First-principles data

HfZrIr₄Ga₂ (Cmmm, no. 65)
functional: DFT (r2SCAN)
volume: 15.7 A^3/atom

Hf₂TaWC₄ (Cmmm, no. 65)
functional: hybrid DFT (HSE06)
remark: doubtful: it includes the strain energy of another functional's geometry
enthalpy of formation: -0.66 eV/atom